DFT results

With LDA, we obtain for a nanosheet of WSSe (remark: doubtful) an electron affinity of 4.2 eV.
With PBEsol, we obtain for the alpha-quartz SiO2 (0001) surface (16.4 Å thick layer) an electron affinity of 4.6 eV. When SiO2 (phase not stated) is measured, the electron affinity is 0.9 eV.
Calculations on the Tl2CdGeTe4 (100) surface [I-42m] (4.2 Å thick layer) with r2SCAN yield an electron affinity of 4.5 eV.
With PBEsol, we obtain for the cubic Mg2Sn (111) surface (11.7 Å thick layer) an electron affinity of 3.2 eV.
Calculations on the α-LiGaO2 (11-20) surface [R-3m] (7.3 Å thick layer) with HSE06@PBE yield an electron affinity of 3.0 eV.
With r2SCAN+rVV10, we obtain for a nanosheet of rhombohedral BN (4 layers thick) (remark: doubtful) an electron affinity of 1.4 eV. As measured, BN (cubic, F-43m) has an electron affinity of -0.3 eV.
With r2SCAN, we obtain for the (100) surface of CdZn2S2Se [I-4m2] (5.9 Å film) an electron affinity of 3.7 eV.
Calculations on the GaAlNP (010) surface [Cm] (8.7 Å thick layer) with WC yield an electron affinity of 4.0 eV.